Within r²SCANh, Ba2 Sb2 Zn1 (Ibam) is found to have a magnetization M of 0.0 μB/atom.

As2 Ba1 O6 (P4_132) was studied in DFT (PBEsol), where its volume equals 13 Å^3/atom.